1. wurtzite-type GaN(0001) capacitor with O-terminated IrO2(101) electrodes at zero bias, 8 cation planes thick, rutile IrO2 strained to fit the film, single domain, at the interface that the polarization points away from: r²SCAN+rVV10 (remark: not checked against measurements; the electrode is strained by up to 5.6%; an interface reacted) areal density of contacts between gallium in the film and oxygen in the electrode 7.1 per nm², minimum Ga(film)–O(electrode) interatomic distance d_min 1.91 angstrom, avg. contact length, film Ga to electrode O 2.01 angstrom, areal density of contacts between gallium in the film and iridium in the electrode 8.6 per nm², minimum Ga(film)–Ir(electrode) interatomic distance d_min 3.01 angstrom, avg. contact length, film Ga to electrode Ir 3.09 angstrom